Ta₄N₃ [I4/mmm, no. 139], +0.8% uniaxial deformation along [001] by LDA => V/N 11 Å^3/atom
CaZn₃Au₄ [P4/mmm, no. 123] by HISS+SOC => electronic density of states near the Fermi level (within about 0.2 eV) 0.238 states/eV per atom
Ga2Al3P2N3 [R3m] by PBEsol => softest optical mode frequency at q = 0 (negative if unstable) 63.99 cm⁻¹
KSrCO₃F [P6̄m2, no. 187] by PBEsol => softest optical mode frequency at q = 0 (negative if unstable) 60.02 cm⁻¹
WMo₂S₂Se₄ [Cm, no. 8], -1.2% uniaxial deformation along [010] by rVV10 => computed minimum direct energy gap 1.217 eV
BaSrAsI [R3m, no. 160], (112̄0) biaxial strain, ε = +0.8% by LDA => V/N 36 Å^3/atom
PdSe2I6 [P-1], at 4 GPa by PET-MAD-S 1.6+D3(BJ) (machine-learned potential) => V/N 31 Å^3/atom
3R-MoS2 [R3m], +1% uniaxial strain along [1-100] by PET-MAD-S 1.6+D3(BJ) (machine-learned potential) => softest optical mode frequency at q = 0 (negative if unstable) 261.2 cm⁻¹
CsTiO₆Br [P312, no. 149] by GW (G0W0@PBE) => computed band gap 3.0 eV
Cu₂ZnSnS₃Se [P1, no. 1] by HSE06 => enthalpy of formation -0.6 eV atom⁻¹
C4Nb7Mo [P3m1] by vdW-DF-cx => computed band gap 0.0 eV
CoNiCuGa2 [P3m1] by r2SCAN => electronic density of states near the Fermi level (within about 0.2 eV) 0.595 states/eV per atom
CaGaAsO [P6₃mc, no. 186], at the lattice parameters of CaAlAsO by PBEsol (remark: doubtful: two programs disagree under PBEsol) => mean high-frequency relative permittivity 7.977, directionally averaged long-wavelength refractive index 2.824, birefringence (ne − no) -0.667
CaNiPdSi2 [I-4m2] by MS-B86bl => electronic density of states near the Fermi level (within about 0.2 eV) 0.543 states/eV per atom
TaMo4 [I4/m], +3.6% biaxial strain in the (001) plane, other dimensions held by PBEsol => softest optical mode frequency at q = 0 (negative if unstable) 137.1 cm⁻¹
In₆BiSbTe₄ [C2/m, no. 12] by PBEsol => V/N 29 Å^3/atom
Sr2NiAl [R3m] by HSE06 => V/N 33 Å^3/atom
Sr₂MgAlIn₂ [P1, no. 1] by r2SCAN+D3(BJ) => computed band gap 0.0 eV
chalcopyrite beryllium silicon nitride by PET-MAD-S 1.6 (machine-learned potential) => softest optical mode frequency at q = 0 (negative if unstable) 462.8 cm⁻¹
cobalt phosphoselenide [P2₁3, no. 198] by optPBE-vdW => computed band gap 0.8 eV
TiNH [F4̄3m, no. 216], at the lattice parameters of ZrNH by PBEsol+U (remark: without LO-TO splitting) => highest phonon wavenumber at q = 0 (without LO–TO splitting) 846 cm⁻¹
TiIrSi [Pnma, no. 62] by PBEsol => V/N 14 Å^3/atom
Ga₄AlP₂N₂Sb [Imm2, no. 44] by LDA => electronic density of states near the Fermi level (within about 0.4 eV) 0.089 states/eV per atom
Ti3Pt4 [I4/mmm], -1.6% uniaxial strain along [100] by r2SCAN+SOC => computed band gap 0.0 eV